When In on Ga's site next to a vacancy of N in wurtzite GaN (space group P63mc) (net spin 0 μB at charge +1 and 1 μB at charge 0) is calculated with r²SCAN (remark: one charge would lose its carrier to a band; such values missed their lab check), the reorganization energy in charge state +1, from the optimized geometry of charge state 0 is 0.64 eV, the Huang–Rhys factor in charge state +1, starting from the geometry of charge state 0 is 22, the ħω_eff, charge state q = +1, along the +1/0 configuration coordinate is 25 meV, the ħω_eff, charge state q = 0, along the +1/0 configuration coordinate is 25 meV and the luminescence band width at 0 K for capture of a hole by the defect with charge 0 is 0.38 eV. When K migration by the interstitial mechanism in diamond cubic Si (space group Fd-3m) (path: the lowest for long-range travel, charge +1) is calculated with r²SCAN (remark: this method missed its lab check), the migration volume (positive if pressure raises the barrier) is 1.8 Å^3, the rate of change of the diffusion barrier with equibiaxial tensile strain in the (001) plane is -13 meV/%, the minimum strain derivative of the migration barrier over orientations, uniaxial stress along [110] (tensile strain positive) is -81 meV/% and the upper limit over orientations of the slope of hopping barrier versus tensile strain, uniaxial loading along [110] is 69 meV/%. When the reaction MoO2Cl2 → MoO2Cl* + Cl* at a full inhibitor layer of methanesulfonic acid (bound by MeSO3H → CH3SO3* + ½ H2; 5.9 per nm²), less one molecule per cell, on clean Mo(110) (cell footprint 1.54 nm², gas pressure set to 10 Pa) is calculated with transition-state theory on r2SCAN+rVV10 (remark: not checked against measurements; its electronic state is in doubt; the inhibitors move aside, over an unknown barrier; the reference layer relaxed to a lower form; with estimated vibrations), the activation energy of the reaction from the adsorbed state, from the local Arrhenius slope at 400 °C is 0.61 eV, the log₁₀ of the Arrhenius prefactor for the surface reaction starting from the adsorbed state, in s⁻¹, at 400 °C is 13.2, the log10 k_fwd (k_fwd in s⁻¹, adsorbed reactant) at 400 °C is 8.6, the log kb (base 10, backward reaction, s⁻¹) at 400 °C is 12.6 and the log10 of the forward rate per site in s⁻¹ at 400 °C, ignoring the reverse reaction is 3.7. When CHCOH adsorbed on Rh(111) is calculated with rev-vdW-DF2 (remark: this method missed its lab check on binding energies), the G_ads (harmonic), 10 Pa, 200 °C is -2.12 eV, the G_ads (harmonic), 10 Pa, 300 °C is -1.84 eV and the G_ads (harmonic), 10 Pa, 400 °C is -1.56 eV. We ran r2SCAN with spin–orbit coupling + Boltzmann transport with a constant relaxation time on Ti3AuH3 (space group No. 223) (r2SCAN-relaxed structure) (remark: the same calculation in r2SCAN missed its lab check on Hall coefficients for a constant mean free path) and found that its ordinary RH at 295 K (low-field limit, negative if electron-like) is 7.52 ×10⁻¹⁰ m³/C. We ran r2SCAN+rVV10 on the band of the Si-F stretch of F bonded to Si (mixed with the motion of the slab's own bonds; 4 modes per cell) on SiO2 (amorphous, F coverage 4.1 nm⁻²) (in-plane cell area of 1.5 nm²) (remark: one small patch, and a learned potential made the glass) and found that its d_avg of the bonds involved in the stretching mode is 1.571 Å and its k∥ (Cartesian, interatomic, along the bond) is 33.4 eV/Å². When an isolated Y⁰–Pd⁰ atom pair (lowest state found, E(AB) − E(A) − E(B)) is calculated with scalar-relativistic LDA (remark: not checked against measurements), the interaction energy ΔE_int at 2.2 Å is -4.504 eV. When an anatase cell of 8 TiO2 units with 7 of its titanium atoms replaced by tin (space group P-42m, single quasi-random configuration, relaxed stress-free cell, referred to ideal anatase axes with a ≤ b) is calculated with LDA (remark: not checked against measurements), the a-axis lattice constant is 3.934 Å, the b is 3.934 Å, the lattice parameter c is 10.188 Å and the unit-cell volume per formula unit (V/Z) is 39.42 Å^3. We ran one-shot HSE06 on r2SCAN+rVV10 orbitals and geometries on an m-ZrO2 (100) slab in vacuum (P21/c, 2 cation layers) (before adsorption) (remark: not checked against measurements) and found that its γ_surf (mean of both faces) is 1.5 J/m^2 and its excess energy over the monoclinic bulk crystal (space group P21/c) is 1288.0 meV per cation. We ran HSE06 on r2SCAN geometries on an ordered alloy formed by replacing 1 out of every 8 N atoms with As in aluminum nitride (space group No. 186) (wurtzite, charge-neutral Al8N7As supercell, space group P3m1, uniaxial tension along [0001], other stress components relaxed) (remark: on a coarse k-mesh that may miss the band edges) and found that its Eg at the highest stress reached in r2SCAN (highest filled to lowest empty state, 0 if the impurity supplies carriers) is 1.95 eV. We ran r2SCAN+rVV10 on the ligand transfer F* + GaCl3 → Cl* + GaFCl2, which hands Cl to a top Ga atom (originally bonded to 3 F and 2 O) on fluorine-passivated β-Ga2O3(010) with 11.6 fluorine atoms per nm² (surface area of 1.37 nm² per cell) (remark: this method missed its lab check on barriers; a higher saddle may lie on the way; a lower path may exist; the ligand ends on another atom; the surface is metastable, as it has a lower form) and found that its largest cumulative energy rise from any state to a later one on the reaction and desorption pathway is 2.02 eV. When interstitial C in 3C-SiC (space group F-43m) (3C polytype, charge 0, spin 1, about D2d symmetry, nucleus: C with 4 Si at 1.85 to 1.90 Å, 2.75 Å from the atom with the most spin, mean of 8 alike) is calculated with HSE, the smallest-magnitude principal value of the ¹³C hyperfine tensor is 9.91 MHz, the middle principal component of the carbon-13 HFC tensor (ordered by magnitude) is 9.97 MHz, the ¹³C hyperfine tensor eigenvalue with the largest absolute value is 14.9 MHz and the core contribution to A_iso(¹³C) is -1.16 MHz. We ran GGA-PBEsol on random substitution of silicon by germanium in cobalt monosilicide (space group No. 198) (concentration 24% on the silicon sublattice, 12.0 per 100 sites overall) and found that its typical nearest-neighbor distance d(Ge–Ge) is 2.77 Å, its typical interatomic distance from germanium to the closest silicon atom is 2.74 Å, its typical interatomic distance from germanium to the closest cobalt atom is 2.34 Å, its typical nearest-neighbor distance d(Si–Si) is 2.71 Å, its typical interatomic distance from silicon to the closest cobalt atom is 2.30 Å and its typical nearest-neighbor distance d(Co–Co) is 2.68 Å. We ran r2SCAN+rVV10 on an inhibitor layer of 3-hexyne (bound by hexyne → C6H9* + ½ H2) on clean (100) surface of TiN (A = 1.78 nm² per cell) (remark: this method missed its lab check on layers' densities and losses; its electronic state is in doubt) and found that its saturation coverage, until sites run out or further molecules gain over 0.5 eV less than the first is 2.8 molecules per nm². When the reaction Hf(MeCp)2Me(OMe) → C14H19HfO* + H* (by C-H scission; Hf(MeCp)2Me(OMe) = methoxo(methyl)bis(methylcyclopentadienyl)hafnium) at a full inhibitor layer of butanal (bound by butanal → C4H7O* + ½ H2; 4.0 per nm²), less one molecule per cell, on clean W(110) (A = 1.48 nm² per cell) is calculated with r2SCAN+rVV10 (remark: not checked against measurements), the transition-state energy relative to the separated reactants is 0.09 eV, the activation barrier relative to the adsorbed state is 1.22 eV, the change in transition-state energy on inhibition, inhibited minus uninhibited, most favourable site on each surface is 3.03 eV and the reaction energy from the separated reactants to the adsorbed products is -0.64 eV. When SiH2I2 adsorbed on the (111) face of NiSi terminated by both nickel and silicon and already bearing 2.6 silicon adatoms per square nanometer (in-plane cell area 1.16 nm²) is calculated with r2SCAN+rVV10//rev-vdW-DF2 (remark: the same calculation in rev-vdW-DF2 missed its lab check on clean surfaces; an adsorbed state may be short-lived; it binds differently on the clean surface), the ΔE_ads relative to the clean surface (positive = weaker adsorption) is 0.12 eV. When O out-diffusion at the Si-terminated C54-TiSi2(111) surface (axes a < b < c, the most weakly bound atom of an adsorbed layer of 10.3 O atoms/nm² (7 per cell), with the others left on the surface, from its most stable site up to 2.15 Å deep to that on the surface) is calculated with rev-vdW-DF2 (remark: not checked against measurements; the clean surface is partly reconstructed; metastable, as a structure with another adatom moved lies lower), the ZPE-uncorrected overall barrier is 2.16 eV, the ΔZPE‡ is 0 eV and the kinetic prefactor (300 °C) is 5.1e+12 s⁻¹. We ran r²SCAN on an In atom (neighbours O at 2.00, 2.04, 2.06 and 2.32 Å; nearest metal Zn at 2.96 Å; 2.68 Å from the defect) at an O vacancy (charge +2; the missing O was bonded to 2 In and 1 Zn; nearest metals In at 2.5 Å, Zn at 2.6 Å, In at 2.7 Å, Ga at 3.3 Å and Ga at 3.6 Å) in InGaZnO4 in a low-density amorphous state at 4.75 g/cm³ (remark: such values missed their lab check, which had only other elements; a learned potential made the glass; the structure isn't a minimum in HSE06; includes a lasting rearrangement of the glass) and found that its indium-115 quadrupolar coupling C_Q is 467 MHz and its asymmetry parameter η of the electric field gradient tensor is 0.67. When the gas-phase reaction Zr(OMe)3(OEt) → Zr(OH)(OMe)3 + C2H4 is calculated with ωB97M-V//PBE0-D3(BJ) (remark: not checked against measurements), the ΔH‡ (298 K), one step is 276.4 kJ/mol, the ΔG‡ (298 K, 1 bar), one step is 273 kJ/mol, the ΔG‡ (500 K, 1 bar), one step is 270 kJ/mol and the ΔG‡ (700 K, 1 bar), one step is 267 kJ/mol. We ran ωB97M-V//ωB97X-D3(BJ) on gas-phase RhCl(PF3) fragmenting into Rh(PF3) and atomic chlorine (remark: not checked against measurements; a ground state's spin is unsure) and found that its bond dissociation energy (BDE) at 0 K is 3.10 eV. We ran PBEsol on r2SCAN geometries on platinum at the aluminum position in titanium trialuminide (space group No. 139) (lowest of the nonequivalent sites, elemental-reference or zero-vacancy-energy bounds for the rich limits, equilibrium with other compounds disregarded) (remark: not checked against measurements) and found that its defect formation energy of dissolved Pt, Ti-rich chemical potentials, bulk Pt reference is -1.36 eV and its defect formation energy of dissolved Pt, Al-rich chemical potentials, bulk Pt reference is -0.82 eV. When SiH3-covered Ru(0001) (in-plane cell area 1.02 nm²) is calculated with optB88-vdW//rev-vdW-DF2 (remark: a forced packing, past saturation), the E_f per adsorbate at 7.9 nm⁻² (average, referenced to SiH4(g) and H2(g)) is -1.45 eV. When gaseous GeCl4(py)⁻ (doublet, in loosely held pieces, anion of: tetrachloro(pyridine)germanium) is calculated with ωB97X-D3(BJ), the Hirshfeld charge q(Ge) is 0.25 e, the lowest Hirshfeld (stockholder) charge at any one chlorine centre is -0.33 e, the most positive Hirshfeld charge on a single Cl atom is -0.24 e, the Hirshfeld spin population ρ_spin(Ge) is 0.40, the minimum stockholder (Hirshfeld) spin population at an individual Cl atom is 0.07 and the highest Hirshfeld spin population among the chlorine atoms is 0.23. We ran LAK on r2SCAN geometries on an O atom (neighbours Ga at 1.92 Å (which has 4 O), Ga at 1.93 Å (6 O), In at 2.23 Å (4 O), In at 2.62 Å (7 O); 2.34 Å from the defect) at an O vacancy (charge 0; the missing O was bonded to 2 In and 1 Ga; nearest metals In at 1.5 Å, In at 1.8 Å, Ga at 1.9 Å, Ga at 3.5 Å and In at 3.6 Å) in amorphous In-Ga-O with In:Ga = 2:1 (remark: such values missed their lab check; a learned potential made the glass) and found that its ¹⁷O quadrupole coupling constant (C_Q) is 3.61 MHz and its asymmetry parameter η of the electric field gradient tensor is 0.45. When a Zn atom (bonded to 3 O and 1 H; to 4 O without the defect; 2.01 Å from the defect) at an O vacancy holding one H (charge +1; as H on metal; the missing O was bonded to 1 In, 1 Ga and 2 Zn; nearest metals Ga at 1.8 Å, Zn at 2.0 Å, Zn at 2.4 Å, In at 2.6 Å and Zn at 3.5 Å) in amorphous In-Ga-Zn oxide (In:Ga:Zn = 2:1:3) is calculated with r²SCAN (remark: not checked against measurements; a learned potential made the glass; without the cell's charged background, about 0.2 eV higher per unit of positive charge; with the core hole its sign may differ), the initial-state ΔBE(Zn 1s) vs. the Zn mean in the defect-free film is 1.14 eV and the ΔEB(Zn 1s, initial state) with respect to the same site in the defect-free cell is 0.61 eV. We ran r2SCAN on HSE06 geometries on a nitrogen–fluorine defect pair (N_O–F_O) in monoclinic hafnium oxide (space group No. 14) (charge -1, spin 1/2, on the O site with 4 Hf at a mean 2.20 Å and the O site with 3 Hf at a mean 2.08 Å, about C1 symmetry, nucleus: Hf with 7 O at 2.05 to 2.23 Å, 3.38 Å from the atom with the most spin) and found that its local spin population from Voronoi analysis is 0.032 electrons. When the electron-induced loss of a singly charged chlorine cation from gas-phase GeCl2(PH3) leaving neutral GeCl(PH3) and 2 free electrons is calculated with CCSD(T)//ωB97X-D3(BJ) (remark: not checked against measurements), the thermodynamic energy threshold E_thr at 0 K is 16.78 eV. When the exchange reaction MoO2Br2(g) + SiH3N(CH3)2(g) → MoO2(N(CH3)2)Br(g) + SiH3Br(g) is calculated with ωB97X-D3(BJ), the Si–Br internuclear separation for the new bond in the second-listed product is 2.21 Å, the Mayer bond order of the new Si-Br bond in the second product is 1.13 and the net charge on Si in the second product from Hirshfeld population analysis is 0.31 e. We ran RPBE on sulfur incorporated on aluminum sites at the Σ9 symmetric tilt GB (plane (221), rotation axis [1-10]) in CsCl-type RuAl (areal solute density 1.25 atoms/nm²) (remark: not checked against measurements) and found that its most-stable-site segregation energy, bulk RuAl same-site reference, negative when bound is -0.82 eV. When a freestanding 1.17-nm-thick (110)-oriented thin film of tantalum (space group No. 229) (number of atomic layers: 5, T: 300 K, transport axis: [001]) is calculated with PBEsol + non-self-consistent spin-orbit coupling on rescaled r2SCAN geometries (remark: not checked against measurements), the width-normalised ballistic conductance for a chemical potential shift of -0.2 eV is 27.1 G₀/nm, the width-normalised ballistic conductance for a chemical potential shift of -0.1 eV is 25.1 G₀/nm, the width-normalised ballistic conductance for a chemical potential shift of +0.1 eV is 23.1 G₀/nm and the width-normalised ballistic conductance for a chemical potential shift of +0.2 eV is 22.4 G₀/nm. We ran r²SCAN on oxygen vacancy near the a-HfO2/a-SiO2 interface (1.2 Å from interface 1 on the amorphous HfO2 side) (remark: one site in one model; a metastable level in HSE06; the same calculation in HSE06 missed its lab check) and found that its defect level (+1/0) above EV of a-HfO2 is 2.97 eV. We ran ωB97X-D3(BJ) on gaseous iPrCp (name: isopropylcyclopentadienyl radical) and found that its minimum Hirshfeld spin population on a single CH group is -0.04, its highest Hirshfeld spin population on one CH group is 0.37 and its Hirshfeld spin population ρs of the C center without bonds to H is 0.36.